Q: What does HISS give for the H2O/2OH defect from one additional water molecule in amorphous In-Ga-Zn-O (cation composition 2:3:1) (at a site beside a void where it rests at charge 0 as two hydroxyls, with O bonded to Ga at 1.85 Å, Ga at 2.09 Å, and O bonded to Ga at 1.91 Å, Zn at 2.09 Å) (remark: a learned potential made the glass; not checked against measurements, and a related check on crystals missed; one site in one model)?
A: The energy as two hydroxyls less that as the whole molecule is -0.63 eV.

Q: What does DD-PBE0 give for the H2O/2OH defect from one additional water molecule in amorphous In-Ga-Zn-O (cation composition 3:2:1) (at a site beside a void where it rests at charge 0 as two hydroxyls, with O bonded to Ga at 1.92 Å, In at 2.19 Å, In at 2.40 Å, and O bonded to In at 2.07 Å, In at 2.13 Å) (remark: a learned potential made the glass; not checked against measurements, and a related check on crystals missed; one site in one model)?
A: The energy as two hydroxyls less that as the whole molecule is -0.55 eV.

Q: What does DD-PBE0 give for one added water molecule (whole or as two hydroxyls) in amorphous In-Zn oxide (In:Zn = 2:1) (at a site beside a void where it rests at charge 0 as two hydroxyls, with O bonded to Zn at 1.94 Å, In at 2.24 Å, and O bonded to Zn at 2.10 Å, In at 2.21 Å, In at 2.25 Å) (remark: a learned potential made the glass; not checked against measurements, and a related check on crystals missed; one site in one model; includes a lasting rearrangement of the glass)?
A: The energy as two hydroxyls less that as the whole molecule is -1.37 eV.

Q: What does DD-PBE0 give for one added water molecule (whole or as two hydroxyls) in amorphous InGaZnO4 (at a site beside a void where it rests at charge 0 as two hydroxyls, with O bonded to Ga at 1.96 Å, Zn at 2.12 Å, In at 2.40 Å, and O bonded to Ga at 1.98 Å, Zn at 1.99 Å) (remark: a learned potential made the glass; not checked against measurements, and a related check on crystals missed; one site in one model)?
A: The energy as two hydroxyls less that as the whole molecule is -0.47 eV.

Task: estimate the HSE06 (relaxed in HSE06) result for one added water molecule (whole or as two hydroxyls) in amorphous In-Ga-Zn oxide (In:Ga:Zn = 3:1:2) (at a site beside a void where it rests at charge 0 as two hydroxyls, with O bonded to In at 2.19 Å, In at 2.21 Å, In at 2.27 Å, and O bonded to Zn at 2.03 Å, In at 2.10 Å) (remark: a learned potential made the glass; not checked against measurements, and a related check on crystals missed; one site in one model; includes a lasting rearrangement of the glass).
Answer: energy as two hydroxyls less that as the whole molecule -1.18 eV

Q: What does DD-PBE0 give for one added water molecule (whole or as two hydroxyls) in amorphous In-Zn oxide (In:Zn = 5:1) (at a site beside a void where it rests at charge 0 as two hydroxyls, with O bonded to Zn at 2.00 Å, In at 2.27 Å, In at 2.28 Å, and O bonded to Zn at 2.10 Å, In at 2.20 Å, In at 2.22 Å) (remark: a learned potential made the glass; not checked against measurements, and a related check on crystals missed; one site in one model)?
A: The energy as two hydroxyls less that as the whole molecule is -0.88 eV.

Q: What does HSE06 give for one added water molecule (whole or as two hydroxyls) in amorphous Ga-Zn oxide (Ga:Zn = 1:2) (at a site beside a void where it rests at charge 0 as two hydroxyls, with O bonded to Ga at 1.87 Å, Zn at 1.98 Å, and O bonded to Zn at 1.95 Å, Zn at 2.03 Å, Zn at 2.05 Å) (remark: a learned potential made the glass; not checked against measurements, and a related check on crystals missed; one site in one model; includes a lasting rearrangement of the glass)?
A: The energy as two hydroxyls less that as the whole molecule is -0.71 eV.

Task: estimate the DD-PBE0 result for the H2O/2OH defect from one additional water molecule in amorphous In-Ga-Zn-O (cation composition 1:3:6) (at a site beside a void where it rests at charge 0 as two hydroxyls, with O bonded to Zn at 2.01 Å, Zn at 2.22 Å, In at 2.28 Å, and O bonded to Ga at 2.06 Å, In at 2.17 Å, In at 2.20 Å) (remark: a learned potential made the glass; not checked against measurements, and a related check on crystals missed; one site in one model).
Answer: energy as two hydroxyls less that as the whole molecule -0.60 eV

Task: estimate the HSE06 result for one added water molecule (whole or as two hydroxyls) in amorphous Ga-Zn oxide (Ga:Zn = 1:5) (at a site beside a void where it rests at charge 0 as two hydroxyls, with O bonded to Ga at 1.89 Å, Zn at 1.98 Å, and O bonded to Zn at 1.95 Å, Zn at 2.02 Å, Zn at 2.11 Å) (remark: a learned potential made the glass; not checked against measurements, and a related check on crystals missed; one site in one model).
Answer: energy as two hydroxyls less that as the whole molecule -1.44 eV

Q: What does DD-PBE0 give for the H2O/2OH defect from one additional water molecule in amorphous In-Ga-Zn-O (cation composition 3:1:1) (at a site beside a void where it rests at charge 0 as two hydroxyls, with O bonded to Ga at 1.89 Å, In at 2.23 Å, and O bonded to Ga at 1.97 Å, In at 2.23 Å) (remark: a learned potential made the glass; not checked against measurements, and a related check on crystals missed; one site in one model)?
A: The energy as two hydroxyls less that as the whole molecule is -0.29 eV.

Task: estimate the HSE06 (relaxed in HSE06) result for one added water molecule (whole or as two hydroxyls) in amorphous In-Ga-Zn oxide (In:Ga:Zn = 1:2:1) (at a site beside a void where it rests at charge 0 as two hydroxyls, with O bonded to Ga at 1.88 Å, Ga at 1.90 Å, and O bonded to Ga at 1.98 Å, Ga at 2.00 Å) (remark: a learned potential made the glass; not checked against measurements, and a related check on crystals missed; one site in one model).
Answer: energy as two hydroxyls less that as the whole molecule -0.56 eV

Task: estimate the HSE06 result for one added water molecule (whole or as two hydroxyls) in amorphous In-Ga-Zn oxide (In:Ga:Zn = 1:1:2) (at a site beside a void where it rests at charge 0 as two hydroxyls, with O bonded to Ga at 1.88 Å, In at 2.18 Å, and O bonded to Zn at 1.99 Å, Ga at 2.06 Å, Zn at 2.09 Å) (remark: a learned potential made the glass; not checked against measurements, and a related check on crystals missed; one site in one model).
Answer: energy as two hydroxyls less that as the whole molecule -0.40 eV

Task: estimate the r2SCAN result for one added water molecule (whole or as two hydroxyls) in amorphous In-Zn oxide (In:Zn = 1:2) (at a site beside a void where it rests at charge 0 as two hydroxyls, with O bonded to Zn at 1.96 Å, Zn at 1.99 Å, In at 2.21 Å, and O bonded to Zn at 1.95 Å, Zn at 2.11 Å) (remark: a learned potential made the glass; not checked against measurements, and a related check on crystals missed; one site in one model).
Answer: energy as two hydroxyls less that as the whole molecule -0.13 eV

Q: What does r2SCAN give for one added water molecule (whole or as two hydroxyls) in amorphous In-Ga oxide (In:Ga = 1:1) (at a site beside a void where it rests at charge 0 as two hydroxyls, with O bonded to In at 2.13 Å, In at 2.21 Å, and O bonded to In at 2.13 Å, In at 2.14 Å) (remark: a learned potential made the glass; not checked against measurements, and a related check on crystals missed; one site in one model)?
A: The energy as two hydroxyls less that as the whole molecule is -0.53 eV.

Task: estimate the r2SCAN result for one added water molecule (whole or as two hydroxyls) in amorphous Ga-Zn oxide (Ga:Zn = 1:1) (at a site beside a void where it rests at charge 0 as two hydroxyls, with O bonded to Zn at 1.96 Å, Zn at 2.02 Å, Zn at 2.14 Å, and O bonded to Zn at 1.95 Å, Zn at 1.99 Å, Zn at 2.35 Å) (remark: a learned potential made the glass; not checked against measurements, and a related check on crystals missed; one site in one model).
Answer: energy as two hydroxyls less that as the whole molecule -0.12 eV

Task: estimate the DD-PBE0 result for one added water molecule (whole or as two hydroxyls) in amorphous In-Zn oxide (In:Zn = 1:1) (at a site beside a void where it rests at charge 0 as two hydroxyls, with O bonded to Zn at 1.98 Å, Zn at 2.08 Å, In at 2.32 Å, and O bonded to Zn at 2.03 Å, Zn at 2.03 Å, In at 2.24 Å) (remark: a learned potential made the glass; not checked against measurements, and a related check on crystals missed; one site in one model; includes a lasting rearrangement of the glass).
Answer: energy as two hydroxyls less that as the whole molecule -1.61 eV

Q: What does DD-PBE0 give for the H2O/2OH defect from one additional water molecule in amorphous In-Ga-Zn-O (cation composition 1:1:4) (at a site beside a void where it rests at charge 0 as two hydroxyls, with O bonded to Zn at 2.11 Å, In at 2.26 Å, and O bonded to Zn at 1.97 Å, Zn at 2.08 Å, Zn at 2.18 Å) (remark: a learned potential made the glass; not checked against measurements, and a related check on crystals missed; one site in one model; includes a lasting rearrangement of the glass)?
A: The energy as two hydroxyls less that as the whole molecule is -0.56 eV.

Task: estimate the HSE06 (relaxed in HSE06) result for one added water molecule (whole or as two hydroxyls) in amorphous In-Ga oxide (In:Ga = 3:1) (mean over sites beside voids) (remark: a learned potential made the glass; not checked against measurements, and a related check on crystals missed).
Answer: energy as two hydroxyls less that as the whole molecule -0.65 eV

Task: estimate the HISS result for the H2O/2OH defect from one additional water molecule in amorphous In-Ga-Zn-O (cation composition 5:1:6) (at a site beside a void where it rests at charge 0 as two hydroxyls, with O bonded to Zn at 1.99 Å, In at 2.30 Å, In at 2.47 Å, and O bonded to Zn at 2.01 Å, Zn at 2.03 Å, In at 2.16 Å) (remark: a learned potential made the glass; not checked against measurements, and a related check on crystals missed; one site in one model).
Answer: energy as two hydroxyls less that as the whole molecule -1.02 eV

Task: estimate the HISS result for the H2O/2OH defect from one additional water molecule in amorphous In-Ga-Zn-O (cation composition 2:1:3) (at a site beside a void where it rests at charge 0 as two hydroxyls, with O bonded to Ga at 2.02 Å, In at 2.12 Å, and O bonded to Ga at 1.89 Å, Zn at 2.06 Å, In at 2.43 Å) (remark: a learned potential made the glass; not checked against measurements, and a related check on crystals missed; one site in one model).
Answer: energy as two hydroxyls less that as the whole molecule -0.74 eV

Task: estimate the DD-PBE0 result for one added water molecule (whole or as two hydroxyls) in amorphous In-Ga-Zn oxide (In:Ga:Zn = 2:1:1) (at a site beside a void where it rests at charge 0 as a whole molecule, with O bonded to Zn at 2.11 Å) (remark: a learned potential made the glass; not checked against measurements, and a related check on crystals missed; one site in one model).
Answer: energy as two hydroxyls less that as the whole molecule -0.02 eV